HISS gives the nitrogen vacancy with an added oxygen atom near the interface of Al2SiO5 deposited on GaN(0001) (1.5 Å deep in GaN, interface 1, Ga-face (0001) GaN/Al2SiO5) (remark: one site in one model; shallow levels aren't counted) a stable charge across the gap of GaN of 1 e.
HSE06 predicts that Ga-on-Al substitution close to the Al2O3/GaN(0001) heterointerface (depth 2.8 Å in a-Al2O3 from interface 1 with the Ga face (0001) of GaN, site with 6 O neighbours) (remark: one site in one model; shallow levels aren't counted) has a stable charge across the gap of GaN of 0.00 e.
HISS gives C on N's site with added H near the interface of pseudomorphic Al0.25Ga0.75N on GaN(0001) (4.2 Å into the GaN from interface 1, the Ga face, (0001), of GaN against Al0.25Ga0.75N) (remark: one site in one model; shallow levels aren't counted) a stable charge across the gap of GaN of 0.00 e.
r²SCAN gives Si-on-Ga substitution near the Si3N4/polar GaN interfaces (d = 1.5 Å from interface 2 into GaN, (000-1) N-face of GaN abutting Si3N4, NN: 4 N) (remark: one site in one model; shallow levels aren't counted) a stable charge across the gap of GaN of 1 e.